DFT results

When F_C–Si_C in 4H-silicon carbide (4H polytype, charge 0, spin 1/2, on the quasi-cubic site of C and the quasi-cubic site of C, about C1 symmetry, nucleus: F with 1 Si at 1.62 Å, part of the defect, 2.19 Å from the atom with the most spin) is calculated with hybrid DFT (HSE06), the ∫(ρ↑ − ρ↓) dV over the atom's Voronoi cell is 0.063 electrons, the atomic s spin population ρs (PAW sphere) is 0.005 electrons and the p-projected spin magnetization within the atom's PAW sphere is 0.019 electrons. We ran r2SCAN on HSE06 geometries on Zr on Hf's site next to interstitial Cu in monoclinic HfO2 (P21/c) (charge 0, spin 1/2, about C1 symmetry, nucleus: Cu with 3 O at 1.95 to 2.19 Å, 1 Zr at 2.55 Å and 3 Hf at 2.63 to 2.74 Å, part of the defect, 2.55 Å from the atom with the most spin) (remark: this charge is never the stable one) and found that its ∫(ρ↑ − ρ↓) dV over the atom's Voronoi cell is 0.248 electrons. When F_O–Sc_Hf in HfZrO4 (HZO) (Pc) (polar orthorhombic phase, Hf and Zr in alternate (001) planes, charge -1, spin 1/2, on the O site with 2 Hf and 1 Zr at a mean 2.11 Å, about C1 symmetry, nucleus: Zr with 7 O at 2.02 to 2.30 Å, 3.52 Å from the atom with the most spin) is calculated with r2SCAN on HSE06 geometries, the ∫(ρ↑ − ρ↓) dV over the atom's Voronoi cell is 0.007 electrons. We ran PBEsol on HSE06 geometries on the Cr_Ga defect in zinc-blende gallium phosphide (F-43m) (charge 0, spin 3/2, about C3v symmetry, nucleus: Ga with 4 P at 2.36 to 2.38 Å, 3.83 Å from the atom with the most spin, mean of 6 alike) and found that its ∫(ρ↑ − ρ↓) dV over the atom's Voronoi cell is 0.009 electrons. When Nb on Zr's site next to a vacancy of O in monoclinic ZrO2 (P21/c) (charge 0, spin 1/2, on the O site with 4 Zr at a mean 2.21 Å, about C1 symmetry, nucleus: Zr with 6 O at 2.04 to 2.25 Å, 3.46 Å from the atom with the most spin) is calculated with PBEsol on HSE06 geometries, the ∫(ρ↑ − ρ↓) dV over the atom's Voronoi cell is 0.019 electrons. We ran PBEsol on HSE06 geometries on Sn_Ge–H_i in zinc-blende SiGe (an ordered alloy, charge 0, spin 1/2, about C3v symmetry, nucleus: Ge with 4 Si at 2.40 Å, 4.04 Å from the atom with the most spin, mean of 3 alike) (remark: this charge is never the stable one; sensitive to the k-mesh) and found that its ∫(ρ↑ − ρ↓) dV over the atom's Voronoi cell is 0.018 electrons. When P_Si–Va_Si in HfSiO4 (hafnium silicate) (I4_1/amd) (charge 0, spin 1/2, about C1 symmetry, nucleus: Hf with 8 O at 1.96 to 2.41 Å, 3.18 Å from the atom with the most spin) is calculated with DD-PBE0 on HSE06 geometries, the ∫(ρ↑ − ρ↓) dV over the atom's Voronoi cell is -0.001 electrons. When the Cd_Sn defect in rutile tin dioxide (charge 0, spin 1, about D2h symmetry, nucleus: Sn with 6 O at 2.04 to 2.07 Å, 2.04 Å from the atom with the most spin, mean of 2 alike) is calculated with PBEsol on HSE06 geometries, the ∫(ρ↑ − ρ↓) dV over the atom's Voronoi cell is -0.001 electrons.